Calculated properties

1. BeSe₄Zn₃ [I-42m, No. 121], interstitial zinc, under the most favorable growth conditions for the defect: r²SCAN with HSE06 band edges defect formation energy with E_F halfway between the VBM and CBM 2.43 eV